First-principles data

| Compound | Symmetry | Case | Functional | Peak thermoelectric power factor per relaxation time at 300 K [×10¹⁰ W/(m K² s)] | Peak thermoelectric power factor per relaxation time at 600 K [×10¹⁰ W/(m K² s)] | Peak thermoelectric power factor per relaxation time at 900 K [×10¹⁰ W/(m K² s)] |
|---|---|---|---|---|---|---|
| LaPdP | P63/mmc, #194 | holes | HSE06 with spin–orbit coupling | 1.6 | 4.9 | 8.2 |